Calculated properties

Formula; Symmetry; Method; Remark; E_f [eV per atom]
MgLaAgP2; P3m1; r²SCAN; -; -1.05
CsKNaLuF6; I-4, #82; SG4; -; -3.21
Si3Al5; Cmmm, #65; HSE; -; 0.21
Sc2OS; R-3m, #166; GGA-PBEsol; -; -2.44
YScAl2N4; C2/m; r²SCAN; -; -1.57
MoV2C2; R-3m, #166; optB88-vdW; doubtful: it includes the strain energy of another functional's geometry; -0.34
BaRu2O6; P-31m; LAK; -; -1.71
CuPO4; I-4, #82; r²SCAN; -; -1.56
CaTiF5; C2/c; GGA-PBEsol; -; -3.58
Hf2N2Se; P-3m1, #164; r²SCAN; -; -1.96
Si2TeS3; Cm, #8; r2SCAN+D3(BJ); -; -0.61
Cs2AcLaSe4; P2/m, #10; SevenNet-l3i5 (machine-learned potential); -; -1.82
Tl2Cu6Se3S; Cm, #8; HSE; -; -0.32
Fe3CoNi; Cmcm; HSE; doubtful: it relaxed to a cell whose proportions differ from the given one's by over 8%; -0.16
CuBi2F8; C2/m, #12; GGA-PBEsol; -; -2.14
Re3Ru5; P-6m2; GGA-PBEsol; -; -0.06
Ba3Mg2Cu2As4; P-3m1; WC; -; -0.88
Hf2CN; P4/nmm, #129; LAK; -; -1.52
ZnYAl4; Immm, #71; SG4; -; -0.21
Ti2SiGe; P2/m, #10; r²SCAN; -; -0.50
Y3RhAl3Sn2; P-62m, #189; MS-B86bl; -; -0.82
Fe2TaGe; Fm-3m, #225; SevenNet-0 (machine-learned potential); -; -0.31
Al5AsSb4; Imm2, #44; PBEsol+D3(BJ); doubtful: it includes the strain energy of another functional's geometry; -0.08
Ti3Cu4Ga2; P-62m, #189; optB88-vdW; -; -0.23